| Crystal | Case | Method | Remark | Result |
|---|---|---|---|---|
| clean (110) facet of W | reaction Mo(NtBu)2(NMe2)2 → Mo(NtBu)2(NMe2)* + NMe2* (Mo(NtBu)2(NMe2)2 = bis(tert-butylimido)bis(dimethylamido)molybdenum) at a full inhibitor layer of trimethoxy(propyl)silane (bound by Si(nPr)(OMe)3 → SiC5H13O2* + CH2O* + ½ H2; 2.0 per nm²), 1.48 nm² supercell, gas pressure 10 Pa | transition-state theory on r2SCAN+rVV10 | not checked against measurements; a product has no bond to the surface, and might desorb; the inhibitors move aside, over an unknown barrier; with estimated vibrations | log10 of the backward rate constant (s⁻¹) at 250 °C -4.4 |
| amorphous Ta2O5 with 4.7 OH/nm² | reaction MoCl5 → MoCl4* + Cl* at a full inhibitor layer of acetylacetone (enol) (bound by Hacac + OH* → C5H7O2* + H2O; 3.1 per nm²), 1.27 nm² supercell, gas pressure 10 Pa | transition-state theory on rev-vdW-DF2//r2SCAN+rVV10 | not checked against measurements; a product has no bond to the surface, and might desorb; a surface atom is drawn up, over an unknown barrier; from a constrained structure, not a true saddle; one patch of a glass that a learned potential made; other bonds change too; the slab has a lower form; with estimated vibrations | log10 of the backward rate constant (s⁻¹) at 400 °C -1.3 |
| amorphous Al2O3 with 7.2 OH/nm² | reaction O-H* + GeCl4 → O-GeCl3* + HCl, 1.11 nm² supercell, gas pressure 10 Pa | transition-state theory on ωB97M-V//r2SCAN+rVV10 | r2SCAN+rVV10 missed its lab check on sticking probabilities; one patch of a glass that a learned potential made; the slab has a lower form | log10 of the backward rate constant (s⁻¹) at 250 °C 8.8; log10 γ (γ = reaction probability per collision) at 250 °C -0.1 |
| clean (0001) facet of Co | reaction Hf(NMe2)4 → C8H23HfN4* + H* (by C-H scission; Hf(NMe2)4 = tetrakis(dimethylamido)hafnium) at a full inhibitor layer of acetylacetone (enol) (bound by Hacac → C5H7O2* + ½ H2; 2.7 per nm²), 1.47 nm² supercell, gas pressure 10 Pa | transition-state theory on optB88-vdW//r2SCAN+rVV10 | not checked against measurements; a product has no bond to the surface, and might desorb; from a constrained structure, not a true saddle; the inhibitors move aside, over an unknown barrier; with estimated vibrations | log10 of the backward rate constant (s⁻¹) at 250 °C 10.5 |
| clean (111) facet of Cu | reaction [C6H12S]H* + RuO4 → [C6H12S]ORuO2(OH)* at a full inhibitor layer of hexanethiol (bound by HexSH → C6H13S* + ½ H2; 6.1 per nm²), 1.48 nm² supercell, gas pressure 10 Pa | transition-state theory on optB88-vdW//r2SCAN+rVV10 | not checked against measurements; from a constrained structure, not a true saddle; other bonds change too; the top may be a constrained point on the way into the layer; with estimated vibrations | log10 of the backward rate constant (s⁻¹) at 250 °C -6.2 |
| bare TiN(100) slab | reaction Mo(PhEt)2 → C16H19Mo* + H* (by C-H scission, on the surface's metal atoms; Mo(PhEt)2 = bis(ethylbenzene)molybdenum), 1.16 nm² supercell, gas pressure 10 Pa | transition-state theory on rev-vdW-DF2//r2SCAN+rVV10 | this method missed its lab check on sticking probabilities; a structure isn't fully relaxed; crowded by its periodic images | log10 of the backward rate constant (s⁻¹) at 250 °C 11.6; log10 γ (γ = reaction probability per collision) at 250 °C -6.9 |
| bare a-HfO2 | reaction [C2H6N]* + MoO2Cl2 → Cl* + [C2H6N]MoO2Cl at a full inhibitor layer of (dimethylamino)trimethylsilane (bound by SiMe3(NMe2) → SiC3H9* + C2H6N*; 0.8 per nm²), 1.19 nm² supercell, gas pressure 10 Pa | transition-state theory on rev-vdW-DF2//r2SCAN+rVV10 | not checked against measurements; from a constrained structure, not a true saddle; in the adsorbed product the ligand only bridges to the surface; one patch of a glass that a learned potential made; with estimated vibrations | log10 of the backward rate constant (s⁻¹) at 400 °C 9.9 |
| clean (110) facet of Mo | reaction Ru(EtCp)2 → C14H17Ru* + H* (by C-H scission; Ru(EtCp)2 = bis(ethylcyclopentadienyl)ruthenium), 1.12 nm² supercell, gas pressure 10 Pa | transition-state theory on rev-vdW-DF2//r2SCAN+rVV10 | this method missed its lab check on sticking probabilities; crowded by its periodic images | log10 of the backward rate constant (s⁻¹) at 250 °C 1.7; log10 γ (γ = reaction probability per collision) at 250 °C 0.0 |
| wurtzite CoO(0001) with 5.7 bridging OH per nm² (a model of cobalt's native oxide) | reaction HfCl4 → HfCl3* + Cl* at a full inhibitor layer of aniline (bound by aniline + OH* → C6H6N* + H2O; 3.6 per nm²), 1.40 nm² cell, gas at 10 Pa | transition-state theory on rev-vdW-DF2//r2SCAN+rVV10 | not checked against measurements; from a constrained structure, not a true saddle; its electronic state is in doubt; other bonds change too; the constraint may raise the top; this method nearly closes the oxide's gap; with estimated vibrations | log10 of the backward rate constant (s⁻¹) at 250 °C 3.5 |
| amorphous Si3N4, surface groups: 4.3 NH2/nm² + 4.3 NH/nm² | reaction N-H* + MoO2Cl2 → N-MoO2Cl* + HCl at a full inhibitor layer of 1,2,4-triazole (bound by triazole + NH2* → C2H2N3* + NH3; 3.4 per nm²), 1.16 nm² supercell, gas pressure 10 Pa | transition-state theory on rev-vdW-DF2//r2SCAN+rVV10 | not checked against measurements; its edge-sharing tetrahedra may be unusually reactive; one patch of a glass that a learned potential made; other bonds change too; the slab has a lower form; with estimated vibrations | log10 of the backward rate constant (s⁻¹) at 400 °C 8.5; activation energy from the local Arrhenius slope for gaseous product desorption at 400 °C 0.70 eV; lg(k_des/s⁻¹) for gaseous product desorption, T = 400 °C 10.2 |
| amorphous SiO2 with 4.1 OH per nm² | reaction OH* + imidazole → N2C3H3* + H2O, 1.45 nm² cell, gas at 10 Pa | transition-state theory on ωB97M-V//r2SCAN+rVV10 | r2SCAN+rVV10 missed its lab check on sticking probabilities; one patch of a glass that a learned potential made; the reference surface relaxed to a lower form; the slab has a lower form | log10 of the backward rate constant (s⁻¹) at 250 °C 6.9; log10 γ (γ = reaction probability per collision) at 250 °C -14.2 |
| Cu2O(100) with 5.6 bridging OH/nm² (model of native copper oxide) | reaction [C2H5O]* + HfCl4 → Cl* + [C2H5O]HfCl3 at a full inhibitor layer of ethanol (bound by EtOH + OH* → C2H5O* + H2O; 5.6 per nm²), less one molecule per cell,, 1.43 nm² supercell, gas pressure 10 Pa | transition-state theory on r2SCAN+rVV10 | not checked against measurements; from a constrained structure, not a true saddle; in the adsorbed product the ligand only bridges to the surface; other bonds change too; with estimated vibrations | log10 of the backward rate constant (s⁻¹) at 250 °C 8.5 |
| clean (0001) facet of Ru | reaction HfCp(NMe2)3 → C11H22HfN3* + H* (by C-H scission; HfCp(NMe2)3 = (cyclopentadienyl)tris(dimethylamido)hafnium) at a full inhibitor layer of pyridine (bound by pyridine → pyridine*; 2.5 per nm²), 1.57 nm² supercell, gas pressure 10 Pa | transition-state theory on r2SCAN+rVV10 | not checked against measurements; a product has no bond to the surface, and might desorb; an unconfirmed saddle; with estimated vibrations | log10 of the backward rate constant (s⁻¹) at 250 °C 11.1 |
| bare TiSi2(001) in the C54 phase | reaction Hf(NMe2)4 → C8H23HfN4* + H* (by C-H scission; Hf(NMe2)4 = tetrakis(dimethylamido)hafnium) at a full inhibitor layer of butanethiol (bound by BuSH → C4H9S* + H*; 5.1 per nm²), 1.57 nm² supercell, gas pressure 10 Pa | transition-state theory on rev-vdW-DF2//r2SCAN+rVV10 | not checked against measurements; a higher saddle may lie on the way; a product has no bond to the surface, and might desorb; an unconfirmed saddle; the slab has a lower form; with estimated vibrations | log10 of the backward rate constant (s⁻¹) at 250 °C -2.4 |